Computed values

Q: What does r²SCAN give for an As4Mn5(010) slab in Cmc21, no. 36?
A: The γ_surf is 0.8 J/m2.

Q: What does r2SCAN+rVV10 give for the (10-11) surface of LiSrAs in P-6m2 (remark: may be polar)?
A: The γ_surf is 0.8 J/m2.

Task: estimate the r²SCAN result for a Cu5Hg2Pd2(010) slab in Cmmm, no. 65.
Answer: γ_surf 0.5 J/m2

Task: estimate the r²SCAN result for a BaO5Sc3(132) slab in Cmcm, no. 63.
Answer: γ_surf 0.8 J/m2

Q: What does r²SCAN give for a Na3Nb4O12Sr(100) slab in Im-3, no. 204?
A: The γ_surf is 1.1 J/m2.

Task: estimate the r2SCAN+rVV10 result for a Br4CdPb(105) slab in I41/a, no. 88 (remark: perhaps lowered by a distortion).
Answer: γ_surf 0.3 J/m2

Q: What does r2SCAN+rVV10 give for an InNaTe2(11-26) slab in R-3m, no. 166?
A: The γ_surf is 0.4 J/m2.

Q: What does r²SCAN give for the (130) surface of Ba5O4Te in Cmcm?
A: The γ_surf is 0.4 J/m2.